DFT results

HSE06 on r²SCAN geometries run on amorphous In-Ga-O with In:Ga = 3:1, O atom (bonded to 1 In and 2 Ga; 3.38 Å from the defect) at interstitial H (charge +1; as a hydroxyl; nearest metals In at 2.6 Å, In at 2.7 Å, In at 2.8 Å, Ga at 2.9 Å and In at 3.5 Å) (remark: such values missed their lab check; a learned potential made the glass) finished: electric quadrupole coupling constant C_Q of the O-17 nucleus = 5.33 MHz
LAK on r²SCAN geometries run on amorphous In-Ga-Zn oxide (In:Ga:Zn = 5:1:6), O atom (bonded to 2 In, 1 Ga and 1 Zn at 1.89 to 2.48 Å), defect-free, quenched sample 4 (remark: such values missed their lab check; a learned potential made the glass) finished: electric quadrupole coupling constant C_Q of the O-17 nucleus = -2.67 MHz
HSE06 on r²SCAN geometries run on amorphous multicomponent oxide with In, Ga and Zn cations in a mole ratio of 2:3:1, O atom (bonded to 2 In and 2 Ga; 2.73 Å from the defect) at interstitial H (charge -1; as H on metal; nearest metals In at 1.8 Å, In at 2.1 Å, Ga at 2.9 Å, In at 3.0 Å and Ga at 3.4 Å) (remark: such values missed their lab check; a learned potential made the glass; usually not the lowest form at this charge) finished: electric quadrupole coupling constant C_Q of the O-17 nucleus = -2.88 MHz
LAK on r²SCAN geometries run on amorphous In-Zn oxide (In:Zn = 1:3), O atom (bonded to 1 In and 3 Zn; 2.15 Å from the defect) at an O vacancy holding two H (charge +2; as one H on metal and a hydroxyl; the missing O was bonded to 3 In and 1 Zn; nearest metals Zn at 2.1 Å, In at 2.1 Å, In at 2.2 Å, In at 2.7 Å and Zn at 2.8 Å) (remark: such values missed their lab check; a learned potential made the glass) finished: electric quadrupole coupling constant C_Q of the O-17 nucleus = 4.46 MHz
LAK on r²SCAN geometries run on amorphous In-Zn-O with In:Zn = 2:1, O atom (bonded to 2 In and 2 Zn; 3.97 Å from the defect) at interstitial H (charge -1; as H on metal; nearest metals Zn at 1.6 Å, In at 2.1 Å, In at 3.1 Å, In at 3.6 Å and Zn at 3.6 Å) (remark: such values missed their lab check; a learned potential made the glass; usually not the lowest form at this charge) finished: electric quadrupole coupling constant C_Q of the O-17 nucleus = 2.61 MHz
HSE06 on r²SCAN geometries run on amorphous multicomponent oxide with In, Ga and Zn cations in a mole ratio of 5:1:3, O atom (bonded to 3 In and 1 Zn; 3.52 Å from the defect) at interstitial H (charge +1; as a hydroxyl; nearest metals In at 2.5 Å, In at 2.5 Å, In at 3.0 Å, In at 3.0 Å and In at 3.0 Å) (remark: such values missed their lab check; a learned potential made the glass) finished: electric quadrupole coupling constant C_Q of the O-17 nucleus = 2.23 MHz
r2SCAN run on amorphous Ga-Zn-O with Ga:Zn = 5:1, O atom (bonded to 2 Ga and 1 Zn; 3.61 Å from the defect) at interstitial H (charge -1; as H on metal; nearest metals Ga at 1.5 Å, Ga at 2.0 Å, Ga at 3.2 Å, Zn at 3.3 Å and Ga at 3.6 Å) (remark: such values missed their lab check; a learned potential made the glass; usually not the lowest form at this charge; includes a lasting rearrangement of the glass) finished: electric quadrupole coupling constant C_Q of the O-17 nucleus = 5.57 MHz, quadrupole asymmetry parameter η = 0.40
r2SCAN run on a-InGaZnO4 cooled at a rate of 3 × 10¹² K/s, O atom (neighbours Ga at 1.87 Å (which has 5 O), Zn at 2.05 Å (4 O), In at 2.14 Å (6 O), Zn at 2.17 Å (5 O); 3.65 Å from the defect) at interstitial H (charge -1; as H on metal; nearest metals In at 1.9 Å, Zn at 1.9 Å, Zn at 2.5 Å, In at 3.2 Å and In at 3.3 Å) (remark: such values missed their lab check; a learned potential made the glass; usually not the lowest form at this charge; includes a lasting rearrangement of the glass; the sign means little, as η is near 1) finished: electric quadrupole coupling constant C_Q of the O-17 nucleus = 3.49 MHz, quadrupole asymmetry parameter η = 0.91
LAK on r²SCAN geometries run on amorphous Ga-Zn oxide (Ga:Zn = 2:1), O atom (bonded to 3 Ga; 3.27 Å from the defect) at an O vacancy holding two H (charge 0; as two H on metals; the missing O was bonded to 3 Ga; nearest metals Ga at 1.6 Å, Ga at 2.2 Å, Ga at 3.1 Å, Zn at 3.2 Å and Ga at 3.3 Å) (remark: such values missed their lab check; a learned potential made the glass) finished: electric quadrupole coupling constant C_Q of the O-17 nucleus = 4.31 MHz
LAK on r²SCAN geometries run on amorphous multicomponent oxide with In, Ga and Zn cations in a mole ratio of 10:1:1, O atom (bonded to 2 In and 1 Zn; 2.85 Å from the defect) at interstitial H (charge -1; as H on metal; nearest metals In at 1.9 Å, In at 1.9 Å, In at 2.4 Å, Zn at 2.7 Å and In at 3.0 Å) (remark: such values missed their lab check; a learned potential made the glass; usually not the lowest form at this charge) finished: electric quadrupole coupling constant C_Q of the O-17 nucleus = 3.76 MHz
HSE06 on r²SCAN geometries run on amorphous In-Ga-Zn oxide (In:Ga:Zn = 2:1:3), O atom (bonded to 2 In and 1 Zn; to 3 In and 1 Zn without the defect; 2.77 Å from the defect) at an O vacancy holding one H (charge +1; as H on metal; the missing O was bonded to 1 In, 2 Ga and 1 Zn; nearest metals Ga at 1.8 Å, Zn at 2.0 Å, Ga at 2.3 Å, In at 2.6 Å and In at 3.3 Å) (remark: such values missed their lab check; a learned potential made the glass) finished: electric quadrupole coupling constant C_Q of the O-17 nucleus = 3.79 MHz
LAK on r²SCAN geometries run on amorphous multicomponent oxide with In, Ga and Zn cations in a mole ratio of 1:1:2, O atom (bonded to 1 In, 1 Ga and 1 Zn; 3.82 Å from the defect) at interstitial H (charge +1; as a hydroxyl; nearest metals In at 2.5 Å, Zn at 2.5 Å, In at 2.7 Å, In at 2.7 Å and Zn at 2.7 Å) (remark: such values missed their lab check; a learned potential made the glass) finished: electric quadrupole coupling constant C_Q of the O-17 nucleus = 4.78 MHz
LAK on r²SCAN geometries run on amorphous In2O3, O atom (bonded to 3 In; 3.00 Å from the defect) at an O vacancy (charge 0; the missing O was bonded to 4 In; nearest metals In at 2.0 Å, In at 2.0 Å, In at 2.4 Å, In at 2.7 Å and In at 4.0 Å) (remark: such values missed their lab check; a learned potential made the glass; it may ionize in a larger cell) finished: electric quadrupole coupling constant C_Q of the O-17 nucleus = 5.79 MHz
HSE06 on r²SCAN geometries run on amorphous multicomponent oxide with In, Ga and Zn cations in a mole ratio of 4:1:1, O atom (bonded to 3 In and 1 Ga; 3.68 Å from the defect) at an O vacancy (charge 0; the missing O was bonded to 1 In and 2 Ga; nearest metals Ga at 1.4 Å, In at 1.9 Å, Ga at 2.0 Å, In at 3.5 Å and In at 3.6 Å) (remark: such values missed their lab check; a learned potential made the glass) finished: electric quadrupole coupling constant C_Q of the O-17 nucleus = -1.60 MHz
HSE06 on r²SCAN geometries run on am-Ga2O3, O atom (bonded to 3 Ga; 3.96 Å from the defect) at an O vacancy holding two H (charge +2; as one H on metal and a hydroxyl; the missing O was bonded to 4 Ga; nearest metals Ga at 1.8 Å, Ga at 2.1 Å, Ga at 2.2 Å, Ga at 2.4 Å and Ga at 3.3 Å) (remark: such values missed their lab check; a learned potential made the glass) finished: electric quadrupole coupling constant C_Q of the O-17 nucleus = 5.32 MHz
r2SCAN run on amorphous multicomponent oxide with In, Ga and Zn cations in a mole ratio of 2:1:1, O atom (bonded to 2 In and 2 Zn; 3.81 Å from the defect) at interstitial H (charge +1; as a hydroxyl; nearest metals Ga at 2.4 Å, In at 2.7 Å, In at 2.8 Å, Ga at 2.9 Å and Zn at 3.0 Å) (remark: such values missed their lab check; a learned potential made the glass) finished: electric quadrupole coupling constant C_Q of the O-17 nucleus = -2.57 MHz, quadrupole asymmetry parameter η = 0.67